Calculated properties

Task: estimate the r2SCAN-D4 result for Zr in siliceous CHA zeolite containing 1 Ge.
Answer: BE of H2O 89.9 kJ/mol, BE of CH3CN 109 kJ/mol, density ρ 1.72 g/cc and maximum diameter of a sphere that can diffuse through 3.5 Å

Q: What does r2SCAN meta-GGA give for Mg2ScAlO5 (space group R3m)?
A: The calculated smallest direct gap is 4.76 eV.

Q: What does r2SCAN meta-GGA give for MgPtCu (space group Pnma)?
A: The net magnetization is 0.00 Bohr magnetons per atom.

Task: estimate the r2SCAN meta-GGA result for zinc metaborate (space group R-3).
Answer: net magnetization 0.00 Bohr magnetons per atom